First-principles data

rev-vdW-DF2 predicts that surface-bound MoCl4 on silicon-terminated Mo3Si(110) has a shortest bond from adsorbate Mo to surface Mo of 2.39 Å, a shortest bond from adsorbate Mo to surface Si of 2.54 Å, a shortest bond from adsorbate Cl to surface Si of 2.36 Å, a shortest bond from adsorbate Cl to surface Mo of 2.57 Å and a longest Mo-Cl bond length within the adsorbate of 2.52 Å.
r2SCAN+rVV10 gives a Pbcn TiO2 (100) slab model (α-PbO2 prototype, 6 cation layers, no substrate) (indexed on a 4.5 × 5.5 × 4.9 Å cell, bare) (remark: not checked against measurements) a surface energy (mean of both faces) of 1.73 J/m2 and a magnitude of the difference between its faces' vacuum levels of 0.00 eV.
rev-vdW-DF2 predicts that an ordered monolayer of the thiol C6HF5S (R-SH → RS* + ½ H2, R = pentafluorophenyl) on pristine (111) facet of Cu (3.64 molecules per nm², 2 per cell) (remark: this kind of calculation missed its lab check; without the metal adatoms that real thiolates bind; such changes were mostly too negative) has a change in work function on coating of 0.24 eV.
LDA on r2SCAN+rVV10 geometries predicts that a Pca2_1 ZrO2 (111) slab in vacuum (3 cation layers) (polar axis c, bare) (remark: not checked against measurements) has an energy of the crystal that it was cut from relative to the bulk monoclinic (P21/c) phase of 40.1 meV per cation and a vacuum level at the polarization's positive face minus that at its negative face of -0.71 eV.
r2SCAN+rVV10 predicts that antipolar orthorhombic Pbca HfO2 with cation fractions of 12.5% scandium and 12.5% tantalum (stress-free, one quasi-random Hf24Sc4Ta4O64 cell) has a mean Bader charge of Sc of 2.13 e, a mean Bader charge of Hf of 2.73 e, a mean Bader charge of Ta of 3.04 e and a mean Bader charge of O of -1.35 e.
r2SCAN+rVV10 gives H2S adsorbed on fluorinated bixbyite In2O3(111), with 10.1 F per nm² (coverage 0.56 per nm², intact) (remark: not checked against measurements; one of several forms of this termination; a bond of the surface opens) an adsorption energy (negative if bound) of -1.16 eV.
LDA gives rutile-structured TiO2 ((110) film strained 50% of the way to the lattice of IrO2, space group Cmm2, the ideal rutile cell's axes a ≤ b) (remark: the same calculation in PBEsol on the r2SCAN+rVV10 structure missed its lab check) an optical permittivity along a of 7.61, an optical permittivity along b of 7.61 and an optical permittivity along c of 8.43.
RPBE//rev-vdW-DF2 predicts that the reaction HCOOH* → HCO* + OH* on Ru(0001) precovered with 9.8 CO per nm² (1.02 nm² cell) (remark: the barrier may be too high, as the path starts above the reactants' lowest state; any barrier to entering the layer is left out) has an energy of the transition state relative to the gas-phase reactant of 1.50 eV.
HSE06 ΔSCF on r2SCAN geometries predicts that an O atom (neighbours In at 2.12 Å (which has 4 O), In at 2.17 Å (5 O), Zn at 2.18 Å (4 O), In at 2.22 Å (5 O); 2.54 Å from the defect) at interstitial H (charge -1; as H on metal; nearest metals Zn at 1.8 Å, In at 1.8 Å, Ga at 2.3 Å, Zn at 2.6 Å and In at 3.5 Å) in amorphous phase of In-Ga-Zn-O with 3:1:2 cation stoichiometry (remark: not checked against measurements; a learned potential made the glass; usually not the lowest form at this charge; without the cell's charged background, about 0.2 eV higher per unit of positive charge) has a core-level O 1s binding-energy shift (relative to its element's mean in the defect-free film) of -0.27 eV.
B2GP-PLYP-D3(BJ)//ωB97X-D3(BJ) gives the gas-phase ion-pair process e⁻ + YH2(OH) → YH2⁺ + OH⁻ + e⁻ (remark: not checked against measurements) a thermochemical threshold energy at 0 K of 10.09 eV.
rev-vdW-DF2 predicts that a bilayer of WSSe (Se-W-S from the bottom) on MoSSe (Se-Mo-S from the bottom) in AbA AbA stacking (sites lettered from the bottom, anions in capitals, strained to a common lattice) (remark: not checked against measurements) has an electrostatic potential step (vacuum above minus below) of -1385.7 mV.
ωB97M-V//PBE0-D3(BJ) predicts that gaseous Hf(OH)3 has a ground-state spin multiplicity of 2.
RPBE//PBE0-D3(BJ) gives the gas-phase reaction CoH(PF3)4 → Co(PF3)4 + H (remark: not checked against measurements) a reaction enthalpy at 298 K of 264.9 kJ/mol.
HSE06 gives oxygen vacancy in amorphous mixed Ga–Zn oxide, metal ratio Ga:Zn = 1:2 (156-atom sample no. 2, Fermi level at the conduction band minimum, against ½O2) (remark: a learned potential made the glass; not checked against measurements; corrected for the glass's own relaxation) a lowest formation energy plus long-range migration barrier (charge +2) of 4.50 eV.
HSE06 on r2SCAN geometries gives an O atom (bonded to 2 Ga and 1 Zn at 1.82 to 1.98 Å) in amorphous InGaZnO4 of low density (5.24 g/cm³) (defect-free, quenched sample 3) (remark: such values missed their lab check; a learned potential made the glass) a quadrupole coupling C_Q of ¹⁷O of 4.90 MHz.
TASK on r2SCAN geometries predicts that 3C-SiC (space group F-43m) doped with 1.5×10²¹ cm⁻³ Bi occupying 3.12% of the Si sites (periodic array of neutral dopants, at the undoped r2SCAN lattice, no spin-orbit coupling) (remark: the same calculation in HSE06 missed its lab check) has an optical effective mass (undoped host with as many electrons in rigid bands) of 0.348 m_e and a unscreened plasma energy (undoped host with as many electrons in rigid bands) of 2.45 eV.
TASK on r2SCAN geometries gives InGaZnO4 (R3m) with Ti on 6.25% of the In sites (7.7×10²⁰ cm⁻³) (crystal with Ga and Zn in separate layers, periodic array of neutral dopants, at the undoped r2SCAN lattice, no spin-orbit coupling) (remark: not checked against measurements; dopant states pin the Fermi level, so the carrier count is an estimate) a mean energy of the third-lowest Ti d level in the conduction band (above the valence band edge) of 5.58 eV, a bottom of the third-lowest Ti d level in the conduction band (above the valence band edge) of 5.50 eV, a top of the third-lowest Ti d level in the conduction band (above the valence band edge) of 5.80 eV, a filling of the third-lowest Ti d level in the conduction band of 0.0 % and a share on Ti of the third-lowest Ti d level in the conduction band of 55 %.
r2SCAN + Boltzmann transport with a constant mean free path predicts that γ-TiAl (P4/mmm) (r2SCAN structure) (remark: this method missed its lab check; the bands' parts of the mean Hall coefficient nearly cancel, so unequal scattering could change even its sign) has an apparent carrier density from the size of the mean Hall coefficient at 295 K of 54.1 ×10²² cm⁻³ and a Hall mobility at 295 K per nm of mean free path of 0.127 cm²/(V s).
r2SCAN + T-matrix predicts that Fe on Mg's site in MgO (Fm-3m) (charge +1, 5 unpaired electrons) (remark: not checked against measurements; the defect's scattering is probably a little low; a weak resonance can come from the cell's size; leaves out scattering by the defect's spin or reorientation) has a resonant phonon-scattering frequency of 5.9 THz.
r2SCAN predicts that an O atom (bonded to 3 In and 1 Zn at 2.02 to 2.23 Å) in amorphous In-Zn-O with In:Zn = 5:1 (defect-free, quenched sample 1) (remark: such values missed their lab check; a learned potential made the glass) has a quadrupole coupling C_Q of ¹⁷O of -1.43 MHz and a field-gradient asymmetry η of 0.30.
HSE06 ΔSCF on r2SCAN+rVV10 geometries gives a C atom (bonded to 3 H and Pt; one of 3 alike) of intact adsorbed Pt(MeCp)Me3 on clean α-Al2O3(0001) surface (coverage 0.73 per nm²) (remark: its lab check passed, but had no case like this) a core-level C 1s binding energy (from the vacuum level of the adsorbate-free surface, calibrated to one measured line) of 289.43 eV.
PBE0-D3(BJ)//ωB97X-D3(BJ) predicts that the gas-phase dissociation MnO2Cl → MnO2 + Cl (remark: not checked against measurements; a ground state's spin is unsure) has a bond dissociation energy at 0 K of 3.16 eV.
RPBE gives Al (Fm-3m) (in biaxial tension in (111), equal strains in the plane, free along its normal) a mean in-plane true stress (at 0.8% biaxial strain) of 0.93 GPa, a mean in-plane true stress (at 2% biaxial strain) of 2.12 GPa, a mean in-plane true stress (at 4% biaxial strain) of 3.67 GPa, a mean in-plane true stress (at 6% biaxial strain) of 4.79 GPa, a mean in-plane true stress (at 8% biaxial strain) of 5.46 GPa and a mean in-plane true stress (at 10% biaxial strain) of 5.87 GPa.
ωB97X-D3(BJ) predicts that gaseous WH3⁻ (quintet, anion of: tungsten trihydride) has a shortest W-H distance (center to ligand) of 1.788 Å, a longest W-H distance (center to ligand) of 1.875 Å, a smallest H-W-H angle of 90 degrees and a largest H-W-H angle of 135 degrees.
ωB97M-V//ωB97X-D3(BJ) gives the gas-phase dissociative electron attachment e⁻ + Ni(CO)(PH3) → Ni(PH3)⁻ + CO (remark: not checked against measurements; unsure, as CCSD(T) disagrees; the double hybrid and the other functionals disagree) a thermochemical threshold energy at 0 K of 1.56 eV.
scalar-relativistic r2SCAN gives a two-atom system of uncharged Zr and Te in free space (lowest electronic state found, classical scattering by the repulsive part of the potential, Zr striking Te at rest, by laboratory energy) (remark: not checked against measurements) a nuclear stopping cross section (at 171 eV) of 470 eV Å², a nuclear stopping cross section (at 514 eV) of 870 eV Å², a nuclear stopping cross section (at 1715 eV) of 1580 eV Å² and a nuclear stopping cross section (at 5145 eV) of 2540 eV Å².
scalar-relativistic PBE0 gives a two-atom system of uncharged Be and Te in free space (lowest electronic state found, relative to the separate atoms) (remark: not checked against measurements) an interaction energy (0.125 Å apart) of 9497.4 eV, an interaction energy (0.15 Å apart) of 6935.3 eV, an interaction energy (0.2 Å apart) of 4098.2 eV, an interaction energy (0.25 Å apart) of 2588.7 eV, an interaction energy (0.3 Å apart) of 1709.3 eV and an interaction energy (0.35 Å apart) of 1180.4 eV.
TASK gives beta-MoB (remark: not checked against measurements) a product ρλ of resistivity and mean free path (constant mean free path, along a) of 9.25 ×10⁻¹⁶ Ω m², a product ρλ of resistivity and mean free path (constant mean free path, along b) of 7.96 ×10⁻¹⁶ Ω m², a product ρλ of resistivity and mean free path (constant mean free path, along c) of 5.66 ×10⁻¹⁶ Ω m² and a product ρλ of resistivity and mean free path (constant mean free path, averaged over directions) of 7.31 ×10⁻¹⁶ Ω m².
optB86b-vdW on r2SCAN geometries predicts that Co at an interstitial site in Al1 N2 Ti1 (I41/amd) (an ordered alloy) (remark: not checked against measurements) has a solution energy (against bulk Co) of 5.91 eV.
optB88-vdW//rev-vdW-DF2 predicts that CH2NH adsorbed on Mo/Si-terminated tetragonal MoSi2(110) (remark: the same calculation in rev-vdW-DF2 missed its lab check) has an adsorption energy (negative if bound) of -2.09 eV and a formation energy (against CH4(g), NH3(g) and H2(g)) of 0.26 eV.
PBEsol predicts that the Y adatom on CrB-structured YSi(110) with Si termination (ideal cut, lowest-energy termination) (remark: not checked against measurements; uses lower magnetic states in which it wasn't relaxed; this ideal face wouldn't be stable in equilibrium) has an effective formation energy (against the bulk, stoichiometric crystal at 300 °C) of 0.14 eV.
CCSD(T)//ωB97X-D3(BJ) predicts that the gas-phase ion-pair formation e⁻ + PH2(iPr) → PH(iPr)⁺ (rearranged) + H⁻ + e⁻ (remark: not checked against measurements) has a thermochemical threshold energy at 0 K of 10.54 eV.